Calculated properties

a bilayer of SnSSe (S-Sn-Se from the bottom) on ZrSe2 in AbC AcB stacking, sites lettered from the bottom, anions in capitals, strained to a common lattice by HSE06-D3(BJ) on r²SCAN+rVV10 geometries (remark: not checked against measurements) → Δφ (electrostatic potential in vacuum, above minus below) 325.3 mV